First-principles data

| Formula | Space group | System | Method | Ionization potential [eV] |
|---|---|---|---|---|
| monoclinic Ca2P2Se6 | P21/c, monoclinic | (011) slab, outermost layer CaSe, subsurface Se, from the bulk band edges | DFT-HSE06 | 6.10 |